hexagonal strontium nickelate, under an applied pressure of 6 GPa by TASK -> conduction-band effective mass 1.50 m_e
Zn7Al (Fm-3m) by r²SCAN+SOC -> calculated E_gap 0.00 eV
lanthanum scandate (LaScO3) (R-3c) by DFT-PBEsol -> directional harmonic mean hole mass ⟨1/mh*⟩⁻¹ 0.820 m_e
SnCN2 (R-3m), on the lattice of ZnCN2 by DFT-r2SCAN -> density of states within about 0.2 eV of the Fermi energy 0.149 states/eV per atom
TiNbAs (P4/nmm) by DFT-r2SCAN -> ΔEf -0.55 eV/atom
tantalum digermanide (TaGe2) (Pnma) by HISS -> density of states within about 0.4 eV of the Fermi energy 0.343 states/eV per atom
CuNi2Se4 (C2/m) by DFT-PBEsol -> ΔEf -0.25 eV/atom
Al2B3As3Sb2 (Imm2), uniaxial [010] strain of +3%, laterally clamped by DFT-PBEsol -> calculated E_gap 0.00 eV
C6HF5O (Cc) by r²SCAN+D3(BJ)-ATM -> conduction-band effective mass 0.65 m_e
InFeB2O6 (R-3), collinear up-up-down state by LDA+U -> net magnetic moment μ 0.17 μ_B/atom
Nb2MoWS6Se2 (P1), -3% biaxial strain in the (001) plane, other dimensions held by r²SCAN+D3(BJ) (remark: doubtful: the cells may differ in a second way, such as a distortion that only some of them made, so their differences needn't come from the stated change) -> density of states within about 0.4 eV of the Fermi energy 0.449 states/eV per atom, strain energy 18.75 meV/atom
Zr2MoGe2 (P4/mbm), +2% biaxial strain in the (100) plane by DFT-PBEsol (remark: doubtful: the k-mesh, or the interpolation on it, may be too coarse) -> density of states within about 0.2 eV of the Fermi energy 0.319 states/eV per atom